P21/c Ba2Bi2O5(100) on Pmn21 Cu2CdSiS4(010) was studied in r2SCAN+rVV10 with HSE06 band edges, where its valence band offset E_v(Ba₂Bi₂O₅) − E_v(Cu₂CdSiS₄) equals -0.560 eV and its conduction band offset E_c(Ba₂Bi₂O₅) − E_c(Cu₂CdSiS₄) equals -0.189 eV.
monoclinic TiO(20-1) with a cubic Na(100) overlayer was studied in r2SCAN+rVV10, where its W_sep equals 0.790 J/m², its minimum distance across the interface d_min equals 2.36 Å and its work function of Na minus that of TiO equals 0.138 eV.
Within r2SCAN+rVV10, orthorhombic Y₃GaO₆(110) with a hexagonal NiSb(0001) overlayer (remark: this method failed a lab check: work of separation) is found to have a W_sep of 1.34 J/m².
Within r2SCAN+rVV10 with HSE06 band edges, P63/mmc Tl(0001) on R-3m LaSb5O12(10-11) (remark: this method failed a lab check: a barrier's change between two metals on one substrate) is found to have an n-type barrier height of 1.22 eV and a p-type barrier height of 3.49 eV.